DFT results

formula & space group & functional & net magnetic moment μ [Bohr magnetons per atom] \\
\hline
La3Zn2In4 & C2/m & r2SCAN & 0.07 \\
CdCeFrTe$_{3}$ & Cmcm & r²SCAN+rVV10 & 0.00 \\